Calculated properties

DFT (r2SCAN) gives Ni$_{\mathrm{Co}}$ in orthorhombic BaGd$_{2}$CoO$_{5}$ [Immm] (1 of 4 replaced) an electronic density of states near the Fermi level (within about 0.4 eV) of 0.043 states/eV per atom, a spin polarization around the Fermi energy of -52.54 %, a cell spin magnetic moment of 67 μB and a highest spin magnetic moment among all atomic sites of 6.919 μB.